First-principles data

r²SCAN gives tetragonal WPd5Cu4 (#123) a volume of 13.6 Å³/atom.
HISS predicts that a (1 1 0) slab of tetragonal TaPd (#123) (7.9 Å thin film) has a density of states within about 0.2 eV of the Fermi level of 0.827 states/eV per atom.
r²SCAN predicts that the point defect Pt_Sn in chalcopyrite zinc tin phosphide (1 out of 10) has a lattice constant a of 5.643 Å, a lattice constant c of 11.15 Å, a mean distance from the doped site to its 4 nearest neighbours of 2.318 Å and a change in volume per atom of -1.752 %.
PBEsol+D3(BJ) predicts that an ultrathin sheet of monoclinic magnesium metagermanate (MgGeO3) (#11) (2 monolayers) has an ionization potential of 7.77 eV.